{"compound": "half-Heusler LaPtBi", "space_group": "F-43m", "method": "SCAN", "formation energy [eV/atom]": -1.25}
{"compound": "Ag4Cu", "space_group": "I4/mmm", "method": "r²SCAN+SOC", "formation energy [eV/atom]": 0.05}
{"compound": "Ti3NbCN3", "space_group": "Pmm2", "method": "SevenNet-l3i5 (machine-learned potential)", "formation energy [eV/atom]": -1.40}
{"compound": "Au2MgO4Si", "space_group": "No. 12", "method": "r²SCAN+D3(BJ)", "formation energy [eV/atom]": -1.82}
{"compound": "AlF6Ir", "space_group": "No. 148", "method": "r2SCAN meta-GGA", "formation energy [eV/atom]": -2.67}
{"compound": "dinickel silicide", "space_group": "No. 189", "lab value": "Ni2Si (anti-PbCl2 type, low-temperature form, Pnma): formation enthalpy = -132 kJ/mol (298 K)", "method": "PET-OMat-S (machine-learned potential)", "formation energy [eV/atom]": -0.54}
{"compound": "Mo3TeS8", "space_group": "R-3m", "method": "rev-vdW-DF2", "remark": "doubtful: it includes the strain energy of another functional's geometry", "formation energy [eV/atom]": -0.41}
{"compound": "AgGaHfPd", "space_group": "No. 216", "method": "MS-PBEl", "formation energy [eV/atom]": -0.47}
{"compound": "Heusler MnPd2Sn", "method": "optPBE-vdW", "formation energy [eV/atom]": -0.35}
{"compound": "HgMg4S2Te3", "space_group": "No. 160", "method": "r2SCAN meta-GGA", "formation energy [eV/atom]": -1.05}
{"compound": "AgAlF6K", "space_group": "No. 5", "method": "DFT-LDA", "formation energy [eV/atom]": -2.72}
{"compound": "Cu2P4Sr", "space_group": "No. 139", "method": "mBEEF", "remark": "doubtful: it includes the strain energy of another functional's geometry", "formation energy [eV/atom]": -0.39}
{"compound": "chalcopyrite copper aluminum sulfide", "method": "SevenNet-0 (machine-learned potential)", "formation energy [eV/atom]": -0.83}
{"compound": "GeO6Pd2", "space_group": "No. 12", "method": "rVV10", "formation energy [eV/atom]": -0.86}
{"compound": "half-Heusler BiLuPt", "space_group": "No. 216", "method": "DFT (PBEsol)", "formation energy [eV/atom]": -0.98}
{"compound": "Hg3Mg3S4Te2", "space_group": "No. 156", "method": "rev-vdW-DF2", "formation energy [eV/atom]": -0.63}